Calculated properties

Sc$_{5}$Ir$_{4}$Ge$_{10}$ in P4/mbm was studied in r²SCAN, where its shear modulus equals 51 GPa and its Young's modulus equals 135 GPa.
La$_{5}$Sb$_{3}$ in P6$_{3}$/mcm was studied in r²SCAN+rVV10, where its shear modulus equals 31 GPa and its Young's modulus equals 79 GPa.
Y15PdAu16 in Fm-3m was studied in r²SCAN, where its shear modulus equals 26 GPa and its Young's modulus equals 71 GPa.
HfNb$_{4}$Sb$_{4}$ in I4/m was studied in GGA-PBEsol, where its shear modulus equals 63 GPa and its Young's modulus equals 158 GPa.
Within r²SCAN, YTi$_{2}$Ir$_{2}$ in I4/mmm is found to have a shear modulus of 37 GPa and a Young's modulus of 102 GPa.
Within r²SCAN, HfZrC2 in P4/mmm is found to have a shear modulus of 184 GPa and a Young's modulus of 439 GPa.
KCrZrS4 in P2/m was studied in r²SCAN+rVV10, where its shear modulus equals 25 GPa and its Young's modulus equals 63 GPa.
Within r²SCAN+rVV10, In$_{3}$BiSe in P2$_{1}$/m is found to have a shear modulus of 16 GPa and a Young's modulus of 39 GPa.
Within r²SCAN+rVV10, Ag$_{2}$CdGeTe$_{2}$Se$_{2}$ in C2 is found to have a shear modulus of 13 GPa and a Young's modulus of 36 GPa.
Within r²SCAN, FeCo$_{4}$Ga in C2/m is found to have a shear modulus of 86 GPa and a Young's modulus of 223 GPa.
Within r²SCAN+rVV10, Bi$_{2}$GaSe$_{4}$ in R-3m is found to have a shear modulus of 17 GPa and a Young's modulus of 43 GPa.
Within r²SCAN+U+rVV10, ScMoO$_{2}$ in C2/c is found to have a shear modulus of 64 GPa and a Young's modulus of 168 GPa.
CdInCrS$_{4}$ in Imma was studied in r²SCAN+rVV10, where its shear modulus equals 29 GPa and its Young's modulus equals 78 GPa.
Ti2MoIn in Fm-3m was studied in r²SCAN, where its shear modulus equals 42 GPa and its Young's modulus equals 114 GPa.
HfTaSi in I4/mmm was studied in r²SCAN, where its shear modulus equals 74 GPa and its Young's modulus equals 195 GPa.
Within r²SCAN, α-Li$_{2}$IrO$_{3}$ in C2/m is found to have a shear modulus of 67 GPa and a Young's modulus of 173 GPa.
Within r²SCAN, SrInN in P4/nmm is found to have a shear modulus of 42 GPa and a Young's modulus of 103 GPa.
Within r²SCAN+rVV10, MgIn$_{2}$SnAs$_{4}$ in I-42m is found to have a shear modulus of 26 GPa and a Young's modulus of 69 GPa.
NaAg$_{4}$F$_{5}$ in I4/m was studied in r²SCAN+rVV10, where its shear modulus equals 16 GPa and its Young's modulus equals 45 GPa.
Within r²SCAN, PdSi64 in P-43m is found to have a shear modulus of 63 GPa and a Young's modulus of 156 GPa.
Within r²SCAN+U, V$_{3}$MoO$_{6}$ in Ia-3 is found to have a shear modulus of 79 GPa and a Young's modulus of 212 GPa.
Hf$_{5}$ZnSb$_{3}$ in P6$_{3}$/mcm was studied in r²SCAN, where its shear modulus equals 74 GPa and its Young's modulus equals 187 GPa.
NiS$_{2}$O$_{6}$F$_{2}$ in P-3 was studied in r²SCAN+U, where its shear modulus equals 16 GPa and its Young's modulus equals 35 GPa.
RbSmSe$_{2}$ in R-3m was studied in r²SCAN+rVV10, where its shear modulus equals 25 GPa and its Young's modulus equals 62 GPa.